Task: estimate the DD-RSH-CAM result for Hf on Al's site in rhombohedral LaAlO3 (space group R-3c) (remark: this charge state isn't settled).
Answer: distance from the Hf atom to its nearest neighbour, O (charge +1) 2.02 Å and displacement of the Hf atom from the lattice site (charge +1) 0.00 Å